Computed values

* TaN(101̄1) surface reaction Ta(NH₃)Cl₄* → Ta(NH₃)Cl₃* + Cl* (ε phase, N-terminated slab): harmonic transition-state theory on optB88-vdW//rev-vdW-DF2 (remark: the same calculation in rev-vdW-DF2 missed its lab check on barriers; the saddle is mainly another motion than the bond's breaking) log₁₀ of the forward rate constant k_f (s⁻¹) at 200 °C 11.4, log₁₀ of the forward rate constant k_f (s⁻¹) at 300 °C 11.7, log₁₀ of the forward rate constant k_f (s⁻¹) at 400 °C 11.9, 300 °C reverse rate constant per site at unit coverages, log10(k/s⁻¹) 1.8
* CH₃N(CH)NH₂* fragmentation step giving CH₃NCH* + NH₂* on an Ni(111) slab: harmonic transition-state theory on RPBE//rev-vdW-DF2 log₁₀ of the forward rate constant k_f (s⁻¹) at 200 °C 7.7, log₁₀ of the forward rate constant k_f (s⁻¹) at 300 °C 8.6, log₁₀ of the forward rate constant k_f (s⁻¹) at 400 °C 9.2, 300 °C reverse rate constant per site at unit coverages, log10(k/s⁻¹) -2.6
* CCCCC* fragmentation step giving CCC* + C2* on an Ru(0001) slab: harmonic transition-state theory on RPBE//rev-vdW-DF2 (remark: the barrier may be too low, as DFT didn't follow the whole path) log₁₀ of the forward rate constant k_f (s⁻¹) at 200 °C 0.2, log₁₀ of the forward rate constant k_f (s⁻¹) at 300 °C 2.4, log₁₀ of the forward rate constant k_f (s⁻¹) at 400 °C 3.9, 300 °C reverse rate constant per site at unit coverages, log10(k/s⁻¹) 1.3
* the reaction HCHO* → CH2* + O* on Rh(211): harmonic transition-state theory on optB88-vdW//rev-vdW-DF2 (remark: the same calculation in rev-vdW-DF2 missed its lab check on barriers) log₁₀ of the forward rate constant k_f (s⁻¹) at 200 °C 2.5, log₁₀ of the forward rate constant k_f (s⁻¹) at 300 °C 4.3, log₁₀ of the forward rate constant k_f (s⁻¹) at 400 °C 5.5, 300 °C reverse rate constant per site at unit coverages, log10(k/s⁻¹) 1.4, log10 of the reactive uptake coefficient per gas-surface collision at T = 300 °C -0.4
* the reaction AlH(N(CH3)2)2* → Al(N(CH3)2)2* + H* on Al/Ni-terminated NiAl(110): harmonic transition-state theory on RPBE//rev-vdW-DF2 log₁₀ of the forward rate constant k_f (s⁻¹) at 200 °C 13.0, log₁₀ of the forward rate constant k_f (s⁻¹) at 300 °C 13.1, log₁₀ of the forward rate constant k_f (s⁻¹) at 400 °C 13.1, 300 °C reverse rate constant per site at unit coverages, log10(k/s⁻¹) 11.7, log10 of the reactive uptake coefficient per gas-surface collision at T = 300 °C 0.0
* reaction Ni(EtCp)2* → Ni(cyclo[C(CHCH3)CHCHCHCH])(EtCp)* + H* on Ni-terminated δ-Ni2Si(100) (axes b < a < c) precovered with 22.9 Ni per nm², supercell area of 1.57 nm²: harmonic transition-state theory on RPBE//rev-vdW-DF2 (remark: may be too fast, as any rise to the separated fragments isn't counted) log₁₀ of the forward rate constant k_f (s⁻¹) at 200 °C 9.5, log₁₀ of the forward rate constant k_f (s⁻¹) at 300 °C 10.1, log₁₀ of the forward rate constant k_f (s⁻¹) at 400 °C 10.5, log10 of the reactive uptake coefficient per gas-surface collision at T = 300 °C -5.7
* CH₃CH(C)NC(CH₃)N* fragmentation step giving CH₃C(N)N* + CH₃CHC* on an Co(0001) slab: harmonic transition-state theory on r2SCAN+rVV10//rev-vdW-DF2 (remark: the same calculation in rev-vdW-DF2 missed its lab check on barriers) log₁₀ of the forward rate constant k_f (s⁻¹) at 200 °C 8.9, log₁₀ of the forward rate constant k_f (s⁻¹) at 300 °C 9.7, log₁₀ of the forward rate constant k_f (s⁻¹) at 400 °C 10.2, 300 °C reverse rate constant per site at unit coverages, log10(k/s⁻¹) 5.1
* bond scission of adsorbed CH₃ that gives CH₂* and H* on molybdenum (321): harmonic transition-state theory on RPBE//rev-vdW-DF2 log₁₀ of the forward rate constant k_f (s⁻¹) at 200 °C 4.0, log₁₀ of the forward rate constant k_f (s⁻¹) at 300 °C 5.5, log₁₀ of the forward rate constant k_f (s⁻¹) at 400 °C 6.5, 300 °C reverse rate constant per site at unit coverages, log10(k/s⁻¹) 4.8
* conversion of NH₃* and Cl* to NH₂* and HCl* on the Si-terminated (210) facet of HfSi (unit cell with b < c < a): harmonic transition-state theory on optB88-vdW//rev-vdW-DF2 (remark: the same calculation in rev-vdW-DF2 missed its lab check on barriers; freeing the products takes more than this barrier; a reactant or product has no intact minimum) common logarithm of the rate constant of the forward reaction in s⁻¹ per site, at 200 °C and unit coverages -6.7, common logarithm of the rate constant of the forward reaction in s⁻¹ per site, at 300 °C and unit coverages -3.1, common logarithm of the rate constant of the forward reaction in s⁻¹ per site, at 400 °C and unit coverages -0.6
* step in which adsorbed NH₂ and adsorbed O react to give adsorbed NH and adsorbed OH on Al/Co-terminated CoAl(110): harmonic transition-state theory on RPBE//rev-vdW-DF2 (remark: a lower minimum lies just before the saddle) common logarithm of the rate constant of the forward reaction in s⁻¹ per site, at 200 °C and unit coverages 4.3, common logarithm of the rate constant of the forward reaction in s⁻¹ per site, at 300 °C and unit coverages 5.8, common logarithm of the rate constant of the forward reaction in s⁻¹ per site, at 400 °C and unit coverages 6.9
* SiH₂Cl(a) → SiH₂(a) + Cl(a) on the Si-terminated (112) face of the tetragonal polymorph of WSi₂: harmonic transition-state theory on RPBE//rev-vdW-DF2 log₁₀ of the forward rate constant k_f (s⁻¹) at 200 °C 5.5, log₁₀ of the forward rate constant k_f (s⁻¹) at 300 °C 6.7, log₁₀ of the forward rate constant k_f (s⁻¹) at 400 °C 7.5, 300 °C reverse rate constant per site at unit coverages, log10(k/s⁻¹) 3.6
* OH* → H* + O* on Si-terminated CoSi₂(111): harmonic transition-state theory on r2SCAN+rVV10//rev-vdW-DF2 (remark: the same calculation in rev-vdW-DF2 missed its lab check on barriers) log₁₀ of the forward rate constant k_f (s⁻¹) at 200 °C 2.5, log₁₀ of the forward rate constant k_f (s⁻¹) at 300 °C 4.2, log₁₀ of the forward rate constant k_f (s⁻¹) at 400 °C 5.3, 300 °C reverse rate constant per site at unit coverages, log10(k/s⁻¹) 6.1
* AlBrCl₂(a) → AlCl₂(a) + Br(a) on Al₃Sc(111)-Al/Sc: harmonic transition-state theory on r2SCAN+rVV10//rev-vdW-DF2 (remark: the same calculation in rev-vdW-DF2 missed its lab check on barriers) log₁₀ of the forward rate constant k_f (s⁻¹) at 200 °C 11.3, log₁₀ of the forward rate constant k_f (s⁻¹) at 300 °C 11.6, log₁₀ of the forward rate constant k_f (s⁻¹) at 400 °C 11.7, 300 °C reverse rate constant per site at unit coverages, log10(k/s⁻¹) 9.5, log10 of the reactive uptake coefficient per gas-surface collision at T = 300 °C 0.0
* the reaction RhCl(PF3)2* + Al* → Rh(PF3)2* + AlCl* on Al/Rh-terminated RhAl(110): harmonic transition-state theory on optB88-vdW//rev-vdW-DF2 (remark: the same calculation in rev-vdW-DF2 missed its lab check on barriers) common logarithm of the rate constant of the forward reaction in s⁻¹ per site, at 200 °C and unit coverages 11.3, common logarithm of the rate constant of the forward reaction in s⁻¹ per site, at 300 °C and unit coverages 11.5, common logarithm of the rate constant of the forward reaction in s⁻¹ per site, at 400 °C and unit coverages 11.7, 300 °C reverse rate constant per site at unit coverages, log10(k/s⁻¹) -3.4
* the reaction Al(CH3CH(CH2)CH3)2* + TiBr4* → Al(CH3CH(CH2)CH3)2Br* + TiBr3* on Al-terminated γ-TiAl(110): harmonic transition-state theory on rev-vdW-DF2 (remark: this method missed its lab check on barriers; the program warned about an electronic state; close to its periodic image, so may depend on the cell's size; a lower minimum lies just before the saddle) common logarithm of the rate constant of the forward reaction in s⁻¹ per site, at 200 °C and unit coverages 9.9, common logarithm of the rate constant of the forward reaction in s⁻¹ per site, at 300 °C and unit coverages 10.4, common logarithm of the rate constant of the forward reaction in s⁻¹ per site, at 400 °C and unit coverages 10.7
* CH₃NCH(O)O* fragmentation step giving CH₃N* + HCOO* on an Cu(111) slab: harmonic transition-state theory on optB88-vdW//rev-vdW-DF2 (remark: the same calculation in rev-vdW-DF2 missed its lab check on barriers) log₁₀ of the forward rate constant k_f (s⁻¹) at 200 °C 9.3, log₁₀ of the forward rate constant k_f (s⁻¹) at 300 °C 10.0, log₁₀ of the forward rate constant k_f (s⁻¹) at 400 °C 10.5, 300 °C reverse rate constant per site at unit coverages, log10(k/s⁻¹) -1.3